Simulation summary

antipolar orthorhombic (Pbca) HfO2 with Sr on 6.25% of the cation sites and Mo on 6.25% of the cation sites, stress-free, one quasi-random Hf28Sr2Mo2O64 cell by r²SCAN+rVV10 => Bader charge of Sr (average) 1.59 e, Bader charge of Hf (average) 2.73 e, Bader charge of Mo (average) 2.85 e, Bader charge of O (average) -1.33 e